Computed values

Q: What does PW6B95-D3(BJ)//ωB97X-D3(BJ) give for the gas-phase reaction Hf(MeCp)2(CH3)2 + Si(OH)(NH2)3 → Hf(OSi(NH2)3)(MeCp)2(CH3) + CH4 (second reactant: a molecular model of a silanol on nitride; surface modeled: silicon nitride) (remark: not checked against measurements)?
A: The enthalpy change from reactants to products at 298 K is -202.7 kJ/mol.

Q: What does r2SCAN ΔSCF on r2SCAN+rVV10 geometries give for an S atom (in FeHS; bonded to H and Fe; accepting an H bond from O) of the adsorbed product of the step O-Fe(C5H5)* + H2S → O-Fe(SH)* + CpH (earlier: FeCp2 binds at O-H and loses Cp as CpH) on α-cristobalite SiO2(101) with 4.9 Q³ silanols/nm² (surface coverage 0.61 nm⁻²) (remark: its lab check passed, but had no case like this; the product may have lower forms; less sure, as electrons probably drifted into a level that the hole pulls down)?
A: The S 2p3/2 core-level binding energy (CLBE, from the surface's pre-adsorption vacuum level, aligned to one measured peak) is 168.08 eV.

Q: What does HSE06-D3(BJ)//r2SCAN+rVV10 give for the etch step *InCl2 + HCl(g) → *InCl2-Cl + H (on 1 O) (HCl splitting its H-Cl bond; once the site has reacted with 2 HCl) on clean bixbyite In2O3(111) surface (1.78 nm² surface cell) (remark: not checked against measurements; the reference surface relaxed to a lower form)?
A: The Ea (from the adsorbed state) is 0.18 eV and the relative TS energy (separated reactants = 0) is -0.42 eV.

Task: estimate the PBEsol on r2SCAN geometries result for the recoil ejection of AlF2 from the surface of fluorinated α-Al2O3(0001), with 15.3 bridging F per nm², then modified (O replaced by 2 F: 1.5 per nm²) (kick along the outward normal to the group AlF2 as a whole, which has 3 Al-F bonds to the surface and whose Al lies 1.10 Å below the highest atom, 1.37 nm² cell at 0 K) (remark: not checked against measurements).
Answer: unrelaxed binding energy of AlF2 (cost of removal as a neutral unit, all atoms fixed) 8.01 eV

Task: estimate the RPBE on rescaled r2SCAN geometries result for a free-standing (0001) slab, 3.02 nm thick, of MoP (space group No. 187) (19 atomic layers thick, Mo-terminated top and bottom, top side covered with 5.5 ordered F adatoms per nm²) (remark: this method missed its lab check on elements' work functions).
Answer: average work function of the top and bottom surfaces 4.22 eV

Q: What does DFT-PBEsol give for polar orthorhombic (Pca21) Hf0.5Zr0.5O2 with Y on 6.25% of the cation sites and Cl on 3.12% of the anion sites (cell and ions relaxed to zero stress, single Hf15Zr15Y2O62Cl2 SQS cell, single-domain state, 1 along the long axis, 3 along P measured from the fluorite phase) (remark: not checked against measurements)?
A: The piezoelectric stress coefficient e33 is -1.55 C m⁻², the piezoelectric stress coefficient e31 is -1.57 C m⁻², the piezoelectric stress coefficient e32 is -1.66 C m⁻², the piezoelectric stress coefficient e15 is -0.23 C m⁻² and the piezoelectric stress coefficient e24 is 0.62 C m⁻².

Q: What does HSE06-D3(BJ)//r2SCAN+rVV10 give for the reaction Sn(SCH3)2* + F* + CH3SH(g) → Sn(SCH3)3* + HF(g) at a top Sn atom (originally bonded to 5 O and 1 F) on fluorine-terminated rutile SnO2(110) at 9.3 F nm⁻² (1.29 nm² surface cell) (remark: not checked against measurements; a state may be metastable; sensitive to the slab's thickness)?
A: The ΔE of ligand uptake is -0.58 eV.

Q: What does DFT-r2SCAN give for an O atom (bonded to 3 In and 1 Ga; to 2 In, 1 Ga and 1 Zn without the defect; 3.73 Å from the defect) at interstitial H (charge -1; as a hydroxyl; nearest metals Ga at 2.5 Å, In at 2.6 Å, In at 2.7 Å, In at 3.0 Å and In at 3.2 Å) in amorphous In-Ga-Zn-O (In:Ga:Zn = 2:3:1) (remark: such values missed their lab check; a learned potential made the glass; it may ionize in a larger cell; metals trap two of the electrons, and in HSE06 such forms are almost never as stable as charge +1)?
A: The electric quadrupole coupling constant C_Q of the O-17 nucleus is 3.07 MHz and the quadrupole asymmetry parameter η is 0.76.

Q: What does r2SCAN+rVV10 give for the reaction Si-C + CH3OH → Si-OCH3 + H-C of one molecule with one Si-C bond in amorphous organosilicate dielectric (SiCOH) with a CH2 bridge fraction of 0.25 (model composition Si32C16O48H32) (one bond selected for low ETS, r = 1.86 Å, θ(Si–C–X) = 110°/110°/112°, nearest neighbors of attacked Si: 3 O and 1 C, of leaving C: 2 H and 2 Si) (remark: this method missed its lab check on reaction energies; the glass is a bond-switching model)?
A: The reaction Gibbs energy at 25 °C and 1 bar partial pressure of each gas is -0.33 eV, the reaction Gibbs energy at 400 °C and 1 bar partial pressure of each gas is 0.31 eV and the reaction Gibbs energy at 900 °C and 1 bar partial pressure of each gas is 1.12 eV.

Q: What does r2SCAN + T-matrix give for an interstitial H atom in zinc-blende GaAs (charge state -1) (remark: not checked against measurements; the defect's scattering is probably a little low; a charged defect's resonance can depend on the cell's size)?
A: The lowest resonance frequency of phonon scattering from scattering phase shifts, sharp and broad resonances alike is 1.7 THz.

Q: What does r2SCAN with semicore states give for a Zn atom (bonded to 4 O at 1.86 to 2.06 Å) in amorphous In-Ga-Zn-O (In:Ga:Zn = 2:1:3) (melt-quench model no. 6, without defects) (remark: such values missed their lab check; a learned potential made the glass)?
A: The ⁶⁷Zn quadrupole coupling C_Q (eQV_zz/h) is -22.9 MHz.

Task: estimate the DD-RSH-CAM result for interstitial Au in zinc-blende ZnS (space group F-43m).
Answer: closest gold–sulfur distance, charge state +1 2.27 Å, closest gold–sulfur distance, charge state 0 2.26 Å and closest gold–sulfur distance, charge state -1 2.28 Å

Task: estimate the DFT-r2SCAN result for a Zn atom (bonded to 5 O; 3.05 Å from the defect) at interstitial H (charge -1; as a hydroxyl; nearest metals Zn at 2.4 Å, In at 2.6 Å, In at 2.7 Å, Ga at 2.9 Å and Zn at 2.9 Å) in amorphous In-Ga-Zn oxide (In:Ga:Zn = 1:1:2) (remark: such values missed their lab check; a learned potential made the glass; it may ionize in a larger cell; metals trap two of the electrons, and in HSE06 such forms are almost never as stable as charge +1; includes a lasting rearrangement of the glass).
Answer: ⁶⁷Zn quadrupole coupling C_Q (eQV_zz/h) 14.9 MHz and quadrupole asymmetry parameter η 0.50

Task: estimate the transition-state theory with Eckart tunneling on ωB97M-V//ωB97X-D3(BJ) result for the gas-phase abstraction by a F atom from Ru(C4H6)(PhEt) giving Ru(cyclo[C(CHCH3)CHCHCHCHCH])(CH2CHCHCH2) and HF (PhEt: ethylbenzene) (remark: not checked against measurements; in ωB97M-V at 300 °C it's limited by collisions, so only an upper bound; overstated, as the saddle lies below the reactants).
Answer: log10 k_HPL at 100 °C (k in cm³/molecule/s) -9.3, log10 k_HPL at 200 °C (k in cm³/molecule/s) -9.2, log10 k_HPL at 300 °C (k in cm³/molecule/s) -9.2 and log10 k_HPL at 400 °C (k in cm³/molecule/s) -9.2

Q: What does DFT-PBEsol give for the Σ3 (112)/[1-10] symmetric tilt boundary in face-centred cubic Ir (tension along z (GB normal) at 0 K, εxx = εyy = 0, 32-site bicrystal, min. width 2.7 Å, inter-GB distance 13 Å, ENCUT = 450 eV, εzz referred to the pure bicrystal length, σzz > 0 for tension)?
A: The normal traction at 13.5% strain is 33.6 GPa.

Q: What does LDA on r2SCAN+rVV10 geometries give for a free-standing (001) film of 3 cation layers cut from polar orthorhombic (Pca21) Hf0.5Zr0.5O2 (polar axis c, Hf and Zr in alternate planes, with 2 H2O taken up on each face and 1 × (H⁺ taken off on the positive face and H⁺ added on the negative face) per 26 Å² cell) (remark: not checked against measurements; the bare film is only metastable)?
A: The E_ads(H2O) per cell vs. the bare slab (negative = favourable) is -10.020 eV.